DFT results

Task: estimate the PET-OMat-S (machine-learned potential) result for FeCoNi in C2/m (remark: without LO-TO splitting).
Answer: highest phonon wavenumber at q = 0 (without LO–TO splitting) 286 cm-1